Task: estimate the a collision-limit estimate on CCSD(T)//PBE0-D3(BJ) result for the gas-phase reaction Ru(PF3)5 → Ru(PF3)4 + PF3 (remark: not checked against measurements).
Answer: log10 of an upper bound on the high-pressure rate constant in s⁻¹ (200 °C) 0.1, log10 of an upper bound on the high-pressure rate constant in s⁻¹ (300 °C) 3.5 and log10 of an upper bound on the high-pressure rate constant in s⁻¹ (400 °C) 6.0

Q: What does r2SCAN with HSE06 band edges give for the point defect B$_{\mathrm{i}}$ in YAG (Y$_{3}$Al$_{5}$O$_{12}$) (dopant-favourable growth limit, μ_B − μ_B(elemental) = -0.09 eV) (remark: a lower state may be missing; not checked against measurements)?
A: The formation energy with Fermi level at valence band top (charge +2) is -3.31 eV, the formation energy with Fermi level at valence band top (charge +1) is 0.93 eV, the formation energy with Fermi level at valence band top (charge 0) is 6.24 eV and the formation energy with Fermi level at valence band top (charge -1) is 11.84 eV.